Calculated properties

According to r²SCAN, Ti3TaC4 [R-3m] has a net magnetic moment μ of 0.00 μB per atom.
According to r²SCAN, Mg4In2N [#141] has a net magnetic moment μ of 0.00 μB per atom.